At the LAK on r²SCAN geometries level, an In atom (bonded to 6 O; 3.77 Å from the defect) at interstitial H (charge +1; as a hydroxyl; nearest metals Ga at 2.5 Å, Ga at 2.6 Å, In at 2.7 Å, In at 3.0 Å and In at 3.0 Å) in amorphous ternary oxide containing indium and gallium in a mole ratio of 1 to 1 (remark: such values missed their lab check, which had only other elements; a learned potential made the glass) shows a quadrupole coupling C_Q of ¹¹⁵In of 304 MHz.
At the HSE06-D3(BJ)//r²SCAN+rVV10 level, the etch step (*Si)SiF3 + HF(g) + NH3(g) → *SiH + NH3(g) + SiF4(g) (HF breaking the last Si-Si back bond, with NH3 as the proton's relay; once the site has reacted with 2 HF) on Si(111), with one H on each top Si atom (1.15 nm² cell) (remark: r2SCAN+rVV10 missed its lab check on barriers) shows an activation barrier (from the adsorbed state) of 0.44 eV, a transition-state energy (relative to the separated reactants) of -0.46 eV, a reverse barrier (from the adsorbed products) of 1.51 eV and an overall barrier (largest rise from any state to a later one, desorption included) of 0.44 eV.
At the r²SCAN ΔSCF on r²SCAN+rVV10 geometries level, an Al atom (bonded to 3 Cl, and to O of the surface) of intact adsorbed AlCl3 on (101) face of alpha-cristobalite SiO2 carrying 4.9 hydroxyls per square nanometre as single silanols (coverage 0.61 per nm²) (remark: its lab check passed, but had no case like this; its calibration, in a metal, may not carry over) shows a core-level Al 2p3/2 binding energy (from the vacuum level of the adsorbate-free surface, calibrated to one measured line) of 81.06 eV.
At the r²SCAN+rVV10 level, hydroxylated bixbyite Y2O3(111) (3.1 bridging OH per nm²) with adsorbed O3 (coverage 0.52 per nm², intact) (remark: the gap nearly closes, so it's sensitive to the cell and method) shows a deformation energy of the surface of 0.92 eV, a deformation energy of the adsorbate of 0.42 eV, an interaction energy of the deformed adsorbate and surface of -2.86 eV, a nonlocal dispersion term of the adsorption energy of -0.20 eV, a zero-point energy change on adsorption of 0.02 eV and a highest harmonic wavenumber of the adsorbate of 1112 cm-1.
According to B2GP-PLYP-D3(BJ)//ωB97X-D3(BJ), the WO2⁻ + Cl dissociation channel of electron attachment to an isolated WO2Cl molecule (remark: not checked against measurements; spin-contaminated) has a thermochemical threshold energy at 0 K of 2.93 eV.
At the HSE06 on r²SCAN+rVV10 geometries level, an m-HfO2 (100) slab in vacuum (P21/c, 6 cation layers) (with 1 × (O replaced by 2 Cl) on each face per 27 Å² cell) (remark: this method missed its lab check; the k-mesh can miss a band edge) shows an ionisation energy (from the bulk band edge, mean of both faces) of 9.36 eV.
At the harmonic transition-state theory on optB88-vdW//rev-vdW-DF2 level, SiBrN(CH3)2(a) → N(CH3)2(a) + SiBr(a) at the Si-terminated TaSi2(10-12) surface (remark: the same calculation in rev-vdW-DF2 missed its lab check on barriers) shows a log10 of the forward rate constant in s⁻¹ (200 °C) of 8.9, a log10 of the forward rate constant in s⁻¹ (300 °C) of 9.6, a log10 of the forward rate constant in s⁻¹ (400 °C) of 10.2 and a log10 of the backward rate constant in s⁻¹ (300 °C, per site at unit coverages) of 7.8.
At the RPBE//r²SCAN+rVV10 level, the reaction Al(NMe2)2* + F* + Ga(NMe2)3(g) → Al(NMe2)3* + GaF(NMe2)2(g) at the added Al atom (originally bonded to 5 F) on alpha-AlF3 (01-12) slab with one surplus AlF3 formula unit on the surface (1.92 nm² cell) (remark: not checked against measurements) shows a reaction energy of the ligand's uptake of 0.72 eV.
At the BEEF-vdW on rescaled rev-vdW-DF2 geometries level, one Zn atom filling a single Al vacancy in the top atomic layer of the Al-terminated (100) facet of RuAl (remark: the same calculation in rev-vdW-DF2 missed its lab check on pure metals) shows a substitution energy (Zn taken from solid Zn, Al returned to solid Al) of 0.60 eV and a segregation energy (from the like site 5.8 Å deep, negative if this site is favored) of -1.13 eV.
According to r2SCAN, Mg_Pt at the (111) intrinsic stacking fault in Pt (space group Fm-3m) has a Bader charge of Mg (on the site nearest the fault plane) of 1.66 e, a distance from Mg to its nearest atom (on the site nearest the fault plane) of 2.769 Å, a Bader charge of Mg (far from the fault) of 1.66 e, a distance from Mg to its nearest atom (far from the fault) of 2.761 Å and a relaxation volume (far from the fault) of -0.6 Å³.
At the ωB97M-V/SMD//B3LYP-D4 with 12 explicit outer waters plus a DLPNO-CCSD(T) correction found without them level, the aqueous-phase ligand substitution [Sn(H2O)5]²⁺ + C6H4O2²⁻ → [Sn(C6H4O2)(H2O)2] + 3 H2O (ligand, in any protonation state: catecholate) (remark: the same calculation in ωB97M-V/SMD missed its lab check; the method's mean absolute error on like measurements is 2.3 log units) shows a log10 of the binding constant at 25 °C of 22.2.
At the r²SCAN+rVV10 level, the reaction RuCp2 → C10H9Ru* + H* (by C-H scission, with the H going to the surface's N; RuCp2 = bis(cyclopentadienyl)ruthenium) at a full inhibitor layer of butanethiol (bound by BuSH → C4H9S* + ½ H2; 5.6 per nm²) on pristine (100) surface of TiN (1.78 nm² cell) (remark: not checked against measurements; from a constrained structure, not a true saddle; the inhibitors move aside, over an unknown barrier; the reference layer relaxed to a lower form) shows a transition-state energy (relative to the separated reactants) of 6.24 eV, an activation barrier (from the adsorbed state) of 6.70 eV and a shift of the transition-state energy by the inhibitor (inhibited less uninhibited surface, each at its best site) of 6.01 eV.
At the CCSD(T)//ωB97X-D3(BJ) level, the gas-phase dissociation EtCpH → C6H7 (SMILES [CH2]C1=CC=CC1) + CH3 (parent molecule: 1-ethylcyclopentadiene) (remark: not checked against measurements) shows a bond dissociation energy at 0 K of 2.97 eV.
At the r²SCAN on HSE06 geometries level, carbon replacing oxygen in monoclinic ZrO2 (space group P21/c) (charge +3, spin 1/2, on the O site with 3 Zr at a mean 2.09 Å, about C1 symmetry, nucleus: Zr with 6 O at 2.03 to 2.32 Å and 1 C at 2.48 Å, 2.48 Å from the atom with the most spin) (remark: the isotropic part is numerically unsure by about 3 MHz; the isotropic part lacks core polarization; in a test radical the isotropic part was over 25% off the all-electron value) shows an isotropic ⁹¹Zr hyperfine coupling a of -35.2 MHz.
At the HSE06 level, the complex formed by oxygen replacing nitrogen and a vacancy on the nitrogen sublattice in beta-Si3N4 (charge +1, spin 1/2, on the N site with 3 Si at a mean 1.73 Å and the N site with 3 Si at a mean 1.74 Å, about Cs symmetry, nucleus: Si with 2 N at 1.76 Å, with the most spin) (remark: this charge is never the stable one; the isotropic part lacks core polarization) shows an isotropic ²⁹Si hyperfine coupling a of 64.4 MHz and an axial ²⁹Si hyperfine coupling b (A∥ = a + 2b) of -31.7 MHz.
At the HSE06 on r²SCAN geometries level, a metal with a share of the trapped electrons at an O vacancy (charge 0) in reduced-density amorphous InGaZnO4 (ρ = 4.75 g cm⁻³) (remark: such values missed their lab check; a learned potential made the glass; most sites include a lasting rearrangement of the glass) shows a size of the quadrupole coupling C_Q of ⁶⁷Zn (mean over 7 sites where that is Zn) of 33.7 MHz, a size of the quadrupole coupling C_Q of ⁶⁷Zn (lowest of 7 sites where that is Zn) of 13.3 MHz, a size of the quadrupole coupling C_Q of ⁶⁷Zn (highest of 7 sites where that is Zn) of 47.9 MHz, a scatter (1σ) of the size of the quadrupole coupling C_Q of ⁶⁷Zn (over 7 sites where that is Zn) of 15.8 MHz, a size of the quadrupole coupling C_Q of ⁶⁷Zn (mean over the 4 sites where it's bonded to 2 O) of 46.3 MHz and a size of the quadrupole coupling C_Q of ⁶⁷Zn (mean over the 3 sites where it's bonded to 3 O) of 17.0 MHz.
According to PBEsol, random substitution of silicon by germanium in CoSi2 (space group Fm-3m) (5.8 per 100 lattice sites, or 9% of the Si sites) has a typical distance from Ge to the nearest Ge of 3.76 Å, a typical distance from Ge to the nearest Co of 2.33 Å, a typical distance from Ge to the nearest Si of 2.67 Å, a typical distance from Co to the nearest Co of 3.73 Å, a typical distance from Co to the nearest Si of 2.29 Å and a typical distance from Si to the nearest Si of 2.64 Å.
At the LAK on r²SCAN geometries level, an O atom (bonded to 2 In and 2 Ga; 2.61 Å from the defect) at an O vacancy (charge 0; the missing O was bonded to 1 In and 3 Ga; nearest metals In at 1.8 Å, Ga at 1.9 Å, Ga at 2.3 Å, Ga at 2.3 Å and Ga at 3.2 Å) in amorphous ternary oxide containing indium and gallium in a mole ratio of 1 to 2 (remark: such values missed their lab check; a learned potential made the glass) shows a quadrupole coupling C_Q of ¹⁷O of 2.27 MHz.
According to ωB97M-V//ωB97X-D3(BJ), the gas-phase dissociative electron attachment e⁻ + C3H6 → CH3CHCH⁻ + H (parent molecule: propene) (remark: not checked against measurements) has a thermochemical threshold energy at 0 K of 3.97 eV.
According to ωB97X-D3(BJ), the homogeneous gas reaction in which Zn(CH3)2 and Si2H6 swap ligands to yield ZnH(CH3) and CH3SiH2SiH3 has a Zn-C distance (reacting bond in the first reactant) of 1.94 Å, a Zn-C Mayer bond order (reacting bond in the first reactant) of 1.01, a Hirshfeld charge on the Zn in the first reactant of 0.48 e, a Si-H distance (reacting bond in the second reactant) of 1.49 Å, a Si-H Mayer bond order (reacting bond in the second reactant) of 0.95 and a Hirshfeld charge on the Si at the reaction site in the second reactant of 0.2 e.
At the HSE06 level, wurtzite Zn0.67Mg0.33O with scandium substituted on 4.17% of cation sites and a compensating cation-vacancy concentration of 2.08% of cation sites (stress-free, one quasi-random Zn29Mg16Sc2O48 cell, single domain) (remark: not checked against measurements) shows an elastic constant C11 of 199 GPa, an elastic constant C12 of 111 GPa, an elastic constant C13 of 88 GPa, an elastic constant C33 of 120 GPa and an elastic constant C44 of 47 GPa.
At the PBE0-D3(BJ)/SMD//B3LYP-D4 level, the aqueous cleavage of the B-O bond of [B(OH)2(OOH)-OH]⁻ by H2O2 (keeping its O-O bond) (3 further explicit waters, etchant at 1 mol/L, an alternative to the lowest path found, dissociative path) (remark: this method missed its lab check) shows a Gibbs energy barrier at 25 °C (largest rise from the reactants or any minimum reached first) of 62.1 kJ/mol.
According to r²SCAN+rVV10, a 4-atom Ta cluster on monolayer WS2 (lowest heaped or upright form) (remark: the program warned about an electronic state) has a shortest Ta-Ta distance within the cluster of 2.64 Å, a shortest distance to a surface S atom of 2.32 Å, a net Bader charge on the cluster of 2.58 e, a net Hirshfeld spin moment on the cluster of 0.1 μB and an adhesion energy against the free cluster frozen in this shape (positive if bound) of 5.34 eV.
At the transition-state theory on rev-vdW-DF2//r²SCAN+rVV10 level, tricarbonyl(cycloheptatriene)molybdenum adsorbed on a full inhibitor layer of acetic acid (bound by AcOH + OH* → C2H3O2* + H2O; 5.4 per nm²) on amorphous Al2O3 surface with an OH density of 7.2 nm⁻² (1.11 nm² cell) (remark: not checked against measurements; one patch of a glass that a learned potential made; the reference layer relaxed to a lower form; the slab has a lower form; with estimated vibrations) shows a log10 of the rate constant of molecular desorption in s⁻¹ (150 °C) of 12.3.